DFT results

ZrSiC<sub>2</sub> (No. 26), (010)-oriented surface, 6.2 Å film / DFT-PBE / electron affinity 3.46 eV